{"formula": "orthorhombic SnReS4", "sg": "Pmma, No. 51", "case": "two-dimensional crystal, 2-layer", "xc": "DFT (LDA)", "WF [eV]": 3.6}
{"formula": "orthorhombic TiMn2Pt3", "sg": "Cmmm, No. 65", "case": "(010) face, slab thickness = 11.8 Å", "xc": "DFT-PBEsol", "remark": "not the ground state", "WF [eV]": 4.6}
{"formula": "tetragonal MoPt4", "sg": "I4/mmm, No. 139", "case": "(110) face, slab thickness = 7.7 Å", "xc": "r2SCAN+SOC", "WF [eV]": 5.2}
{"formula": "tetragonal V3Ga2", "sg": "P4/mbm, No. 127", "case": "(100) face, slab thickness = 13.0 Å", "xc": "DFT-HSE06", "WF [eV]": 4.3}
{"formula": "cubic Co4AgSe8", "sg": "F-43m, No. 216", "case": "(001) face, slab thickness = 14.9 Å", "xc": "r2SCAN+rVV10", "WF [eV]": 5.5}
{"formula": "rhombohedral PtAl4Si", "sg": "R-3m, No. 166", "case": "(10-10) face, slab thickness = 4.9 Å", "xc": "DFT-HSE06", "WF [eV]": 4.2}
{"formula": "LaAuGaAl2", "sg": "Imm2", "case": "(100) surface, 6.5 Å film", "xc": "DFT-r2SCAN", "WF [eV]": 3.9}
{"formula": "orthorhombic TaWN2", "sg": "Cmc2_1, No. 36", "case": "(110) face, slab thickness = 12.2 Å", "xc": "DFT (LDA)", "WF [eV]": 3.8}
{"formula": "tetragonal IrAuSn4", "sg": "P4/mmm, No. 123", "case": "(101) face, slab thickness = 15.0 Å", "xc": "HISS", "WF [eV]": 4.3}
{"formula": "NbCo", "sg": "P63/mmc", "case": "(10-10) surface, 12.9 Å film", "xc": "DFT-r2SCAN", "WF [eV]": 4.3}
{"formula": "rhombohedral Nb2VWC3", "sg": "R3m, No. 160", "case": "(11-20) face, slab thickness = 6.1 Å", "xc": "DFT-HSE06", "WF [eV]": 3.6}
{"formula": "tetragonal ScPd7As2", "sg": "I4/mmm, No. 139", "case": "(100) face, slab thickness = 4.0 Å", "xc": "DFT-r2SCAN", "WF [eV]": 4.4}
{"formula": "monoclinic Ta2NbMo8", "sg": "C2/m, No. 12", "case": "(001) face, slab thickness = 20.5 Å", "xc": "MVS", "WF [eV]": 3.7}
{"formula": "Pt4GaSn", "sg": "P4/mmm", "case": "(101) surface, 10.2 Å film", "xc": "DFT-r2SCAN", "WF [eV]": 5.1}
{"formula": "orthorhombic La2YRhPd2Sn3", "sg": "Amm2, No. 38", "case": "(010) face, slab thickness = 13.1 Å", "xc": "BEEF-vdW", "WF [eV]": 3.0}
{"formula": "tetragonal Ca2Ir2In", "sg": "P4/mbm, No. 127", "case": "(100) face, slab thickness = 6.9 Å", "xc": "DFT-r2SCAN", "WF [eV]": 2.9}
{"formula": "TmPtP", "sg": "P-6m2", "case": "(11-20) surface, 4.1 Å film", "xc": "DFT-PBEsol", "WF [eV]": 4.1}
{"formula": "MnPt2Al", "case": "(110)-oriented slab, thickness ≈ 12 Å", "xc": "DFT (LDA)", "remark": "not the ground state", "WF [eV]": 4.8}
{"formula": "monoclinic PtPd3P", "sg": "C2/m, No. 12", "case": "(100) face, slab thickness = 10.9 Å", "xc": "DFT-PBEsol", "WF [eV]": 4.8}
{"formula": "TiCo2Si", "case": "(110) film, about 8 Å thick, with Rh for the outermost Co", "xc": "DFT-HSE06", "remark": "doubtful", "WF [eV]": 4.3}
{"formula": "rhombohedral Ba2ZnAl", "sg": "R3m, No. 160", "case": "(11-20) face, slab thickness = 6.7 Å", "xc": "DFT-PBEsol", "WF [eV]": 2.7}
{"formula": "RuTlOCl4", "case": "Se_Cl defect in a sheet, substitution level 1/16", "xc": "DFT-PBEsol", "remark": "doubtful", "WF [eV]": 6.4}
{"formula": "Y5RuCu4", "case": "(110)-oriented slab, thickness of about 7 Å, with substitution of the outermost Cu by Au", "xc": "optPBE-vdW", "WF [eV]": 3.7}
{"formula": "orthorhombic URuB4", "sg": "Cmmm, No. 65", "case": "(010) face, slab thickness = 9.3 Å", "xc": "DFT-HSE06", "WF [eV]": 3.3}
{"formula": "Au3SnBi3", "case": "(10-11) film, about 14 Å thick (on the ordered crystal's own axes), with Pb for the outermost Bi", "xc": "HSEsol", "WF [eV]": 3.8}
{"formula": "tetragonal NbMo", "sg": "P4/nmm, No. 129", "case": "(100) face, slab thickness = 6.8 Å", "xc": "DFT-HSE06", "WF [eV]": 4.6}
{"formula": "tetragonal Zr2Co2Sn", "sg": "P4/mbm, No. 127", "case": "(100) face, slab thickness = 3.5 Å", "xc": "DFT-r2SCAN", "WF [eV]": 3.4}
{"formula": "tetragonal La2Pd2Te", "sg": "P4/mbm, No. 127", "case": "(100) face, slab thickness = 3.9 Å", "xc": "mBEEF", "WF [eV]": 3.4}
{"formula": "cubic ScZrIrAg", "sg": "F-43m, No. 216", "case": "(110) face, slab thickness = 7.0 Å", "xc": "DFT-r2SCAN", "WF [eV]": 3.9}
{"formula": "YZnSn2", "case": "(100)-oriented slab, thickness ≈ 9 Å", "xc": "SG4", "WF [eV]": 3.8}
{"formula": "AgAuPdSn", "sg": "P3m1", "case": "(11-20) surface, 4.6 Å film", "xc": "r2SCAN+D3(BJ)+SOC", "WF [eV]": 4.7}
{"formula": "Y3Au2Zn", "case": "(110)-oriented slab, thickness ≈ 13 Å", "xc": "DFT (LDA)", "WF [eV]": 3.6}